Computed values

Formula & System & Theory & Remark & Mean energy of the S s level in the conduction band (above the valence band edge) [eV] & Bottom of the S s level in the conduction band (above the valence band edge) [eV] & Top of the S s level in the conduction band (above the valence band edge) [eV] & Filling of the S s level in the conduction band [%] & Share on S of the S s level in the conduction band [%] \\
\hline
sulfur-doped 4H-SiC (P6_3mc) containing 1.3×10²¹ cm⁻³ of substitutional S_Si (2.78% of that sublattice) & periodic array of neutral dopants, site beside 4 C (hexagonal), at the undoped r2SCAN lattice, site symmetry m, no spin-orbit coupling & TASK on r²SCAN geometries & not checked against measurements; another form is close in energy, and other methods may prefer it & 2.98 & 2.51 & 3.25 & 0.0 & 30 \\